Pt4Ag5 (No. 139), Ag_Pt (q = 0), 27-atom cell by r2SCAN => D(E) averaged from about 0.4 eV below to about 0.4 eV above EF 0.516 states/eV per atom
Hf3Zr3TaN8 (R-3m), neutral N vacancy (5-fold site), 30-atom cell by vdW-DF3-opt1 => D(E) averaged from about 0.4 eV below to about 0.4 eV above EF 0.290 states/eV per atom
SnSi5C6 (C222), N substituting for C (next to 4 Si), 1 in 12 by PBEsol => ΔE_sub -0.63 eV
Li2TlAlS4 (No. 5) by PBEsol => lattice parameter along the a axis 7.990 Å, lattice parameter b 10.78 Å, c-axis lattice parameter 5.650 Å, crystallographic density Dx 3.602 g/cm³, mean NN distance 2.338 Å, avg. distance from S to its 4 NNs 2.414 Å
ZrGeSSe3 (No. 36) by HSE06+D3 => volume per atom 24.4 Å3/atom
In7AlAs8 (No. 160), V_As (q = 0) (site 4 of 8), 48-atom cell by Hartree-Fock (remark: doubtful) => M_tot per cell 1 Bohr magnetons
Ca2Mg3Ag (No. 194), (10-10) facet, 5.3 Å film by HSE06 => computed E_gap 0.00 eV
SrMg6La5 (No. 71) by PET-MAD-S 1.6 (machine-learned potential) => Hill shear modulus 17.03 GPa, Hill-averaged Young's modulus 43.06 GPa, Hill-averaged Poisson ratio 0.264, polycrystalline longitudinal sound velocity 3.653 km/s, speed of sound (shear waves, polycrystal) 2.067 km/s, Debye temperature (elastic) 215.1 K
L12 Pt3Sn, (111) facet, 6.9 Å film by r2SCAN => γ_surf 1.39 J/m^2
YSc2Cu (No. 63), (110) facet, 8.5 Å film by r2SCAN+rVV10 => γ_surf 1.58 J/m^2
PdCu5Zn6 (No. 12), In_Zn (next to 6 Cu, 2 Pd and 4 Zn), 1 in 18 by PBEsol => ΔE_sub 0.39 eV
Mn4GaAl5 (No. 12), (100) facet, 11.8 Å film by TASK => workfunction 4.44 eV
BaCeN2 (No. 194), (11-20) facet, 9.1 Å film by HSE06 => computed smallest direct gap 0.984 eV
Sr3Mg2Al4 (C2/m) by SevenNet-0 (machine-learned potential) => E_form -0.15 eV/atom
InGa2AlO6 (No. 15) by r2SCAN+rVV10 => electron effective mass 0.28 m_0
ZrTaRu (No. 107) by PBEsol => C13 142.6 GPa, C33 269.8 GPa, C44 99.77 GPa, Hill-averaged Poisson ratio 0.298, polycrystalline longitudinal sound velocity 5.200 km/s, speed of sound (shear waves, polycrystal) 2.789 km/s
Sc4Zr5 (No. 139) by LDA (remark: doubtful: it includes the strain energy of another functional's geometry) => E_form 0.05 eV/atom
RaBiO2I (Cmcm), Se substituting for I, 1 in 8 by PBEsol => M_tot per cell 1 Bohr magnetons
Hf5VRu4 (P4/mmm), (110) surface, 6.8 Å film by r2SCAN => D(E) averaged from about 0.2 eV below to about 0.2 eV above EF 0.660 states/eV per atom, spin polarization near EF -6.71 %, maximum spin magnetic moment on a single atom 2.723 Bohr magnetons
Nb6FeSn2 (No. 157), Cd_Sn, 1 in 6 by r2SCAN => D(E) averaged from about 0.4 eV below to about 0.4 eV above EF 0.766 states/eV per atom
Ta5WMo6 (Immm), neutral O interstitial, 24-atom cell by AM05+U => D(E) averaged from about 0.4 eV below to about 0.4 eV above EF 0.565 states/eV per atom
La2InGa (No. 225), (110) facet, 8.1 Å film by HSE12 => workfunction 3.45 eV
PuRu2Si2 (No. 139) by PET-OMat-S (machine-learned potential) => volume per atom 16.9 Å3/atom
PdAu8Zn6 (No. 148), (0001) facet, 10.6 Å film by PBEsol => workfunction 4.96 eV